{"compound": "amorphous InGaZnO₄ generated with a cooling rate of 270 K/ps", "system": "O atom (bonded to 3 In and 1 Zn; 2.86 Å from the defect) at an O vacancy holding one H (charge -1; as H on metal; the missing O was bonded to 2 In and 2 Zn; nearest metals Zn at 1.8 Å, In at 2.1 Å, Zn at 2.1 Å, In at 2.4 Å and Ga at 3.3 Å)", "method": "HSE06 on r2SCAN geometries", "remark": "such values missed their lab check; a learned potential made the glass; it may ionize in a larger cell; metals trap two of the electrons, and in HSE06 such forms are almost never as stable as charge +1", "quadrupole coupling C_Q of ¹⁷O [MHz]": -1.61}